a-SiCN:H (39 at.% H, Si₃₆N₂₂C₂₈H₅₄), one triplet O2 molecule, at one cell's bottleneck, centred 2.02 Å from the nearest atom of the undisturbed glass, closest contact O to H 2.09 Å by rev-vdW-DF2 on r2SCAN+rVV10 geometries (remark: not checked against measurements; the glass is a bond-switching model; the search can miss sites where the gas takes an electron or reacts) => gas permeation barrier, taken as the maximum insertion energy along the easiest path through the glass with respect to the free gas 0.30 eV, diffusion barrier (highest point on the lowest-barrier path through the glass, relative to the lowest-energy site) 0.45 eV